{"compound": "calcite-type GaBO3", "space_group": "R-3c", "system": "neutral Ga-on-B antisite, 40-atom cell, from the pure elements", "method": "PET-OMat-S (machine-learned potential)", "formation energy E_f [eV]": 3.25}
{"compound": "Ge7Si", "space_group": "P3m1", "system": "neutral vacant Si site, Ge-rich environment, 32 atoms per supercell", "method": "PET-OMat-S (machine-learned potential)", "formation energy E_f [eV]": 2.36}
{"compound": "AlGa3Sb4", "space_group": "Cm", "system": "neutral vacant Sb site (site 1 of 6), 32-atom host supercell, chemical potentials taken from the elemental phases", "method": "PBEsol", "formation energy E_f [eV]": 2.70}
{"compound": "Al3O6Ti", "space_group": "R3", "system": "neutral vacant Ti site, 40-atom host supercell, chemical potentials taken from the elemental phases", "method": "SevenNet-0 (machine-learned potential)", "formation energy E_f [eV]": 1.42}
{"compound": "AlInMgO4", "space_group": "R3m", "system": "neutral Mg-on-Al antisite, 28-atom host supercell, chemical potentials taken from the elemental phases", "method": "PBEsol", "formation energy E_f [eV]": 3.07}
{"compound": "CGe6Sn", "space_group": "P3m1", "system": "neutral vacant Ge site (site 4 of 6), 32-atom host supercell, chemical potentials taken from the elemental phases", "method": "MACE-MPA-0 (machine-learned potential)", "formation energy E_f [eV]": 1.63}
{"compound": "calcite-type BInO3", "system": "neutral vacant B site, 40-atom host supercell, chemical potentials taken from the elemental phases", "method": "vdW-DF", "remark": "doubtful: it includes the strain energy of another functional's geometry", "formation energy E_f [eV]": 10.02}
{"compound": "wurtzite MgO", "space_group": "P63mc", "system": "neutral vacant Mg site, O-rich environment, 48 atoms per supercell", "method": "PBEsol", "remark": "doubtful: it includes the strain energy of another functional's geometry", "formation energy E_f [eV]": 3.57}
{"compound": "AsNi2Sb", "space_group": "P-6m2", "system": "neutral vacant Sb site, 32-atom host supercell, chemical potentials taken from the elemental phases", "method": "r2SCAN", "remark": "doubtful: it includes the strain energy of another functional's geometry", "formation energy E_f [eV]": 1.71}
{"compound": "CoNiSi4", "space_group": "P-1", "system": "neutral Ni-on-Si antisite (next to 1 Co and 3 Ni), 36-atom host supercell, chemical potentials taken from the elemental phases", "method": "PBEsol", "formation energy E_f [eV]": 0.94}
{"compound": "As2CSc2Sr2", "space_group": "P-6m2", "system": "neutral vacant Sc site (3-fold site), 28-atom host supercell, chemical potentials taken from the elemental phases", "method": "PET-MAD-S 1.6 (machine-learned potential)", "remark": "doubtful: the cell, or its vacuum, may be too small for this result", "formation energy E_f [eV]": 0.64}
{"compound": "calcite CCaO3", "system": "neutral vacant O site, 30-atom host supercell, chemical potentials taken from the elemental phases", "method": "PBEsol", "formation energy E_f [eV]": 4.96}